Task: estimate the PBE result for monoclinic ScGa<sub>2</sub>AlN<sub>4</sub> (space group Pm).
Answer: volume per atom 12.2 Å³/atom

Task: estimate the PBEsol result for hexagonal Na<sub>2</sub>AlBC<sub>2</sub> (space group P-6m2) (remark: doubtful).
Answer: average nearest-neighbor distance 2.125 Å, lattice constant a 3.159 Å and mean distance d<sub>avg</sub> of the 3 nearest atoms from the Al site 1.824 Å

Q: What does r2SCAN give for orthorhombic Cs<sub>4</sub>HgNi<sub>3</sub>F<sub>12</sub> (space group Cmmm)?
A: The magnetic moment per atom is 0.10 Bohr magnetons per atom.

Q: What does SevenNet-0 (machine-learned potential) give for Ge3Si3N8 (space group C2) (+0.8% biaxial strain in the (001) plane)?
A: The E<sub>strained</sub> − E<sub>unstrained</sub> is 1.894 meV/atom and the average in-plane stress (σ<sub>xx</sub> + σ<sub>yy</sub>)/2 (tensile > 0) is 3.535 GPa.

Task: estimate the HSE06 result for tetragonal Pb<sub>2</sub>ZrHfO<sub>6</sub> (space group P4mm).
Answer: computed electronic band gap 3.24 eV

Q: What does r2SCAN+SOC give for orthorhombic ScNbSi<sub>2</sub> (space group Pmc2<sub>1</sub>)?
A: The density of states within about 0.2 eV of the Fermi energy is 0.239 states/eV per atom.

Task: estimate the PBE result for rhombohedral Y<sub>2</sub>ZnO<sub>4</sub> (space group R3m) (under biaxial strain of -1.5% in the (11-20) plane) (remark: doubtful).
Answer: hole effective mass m<sub>h</sub>* harmonically averaged over directions 2.148 m_0

Q: What does r2SCAN give for Pd6GeSi2 (space group P-62m) (+3% biaxial strain in the (0001) plane)?
A: The lattice constant a is 6.729 Å, the length of lattice vector c is 3.346 Å, the density is 9.709 g/cm³, the average nearest-neighbor distance is 2.507 Å, the minimum first-shell coordination distance d<sub>min</sub> of Si is 2.437 Å and the distance from silicon to the furthest atom in its first coordination sphere is 2.671 Å.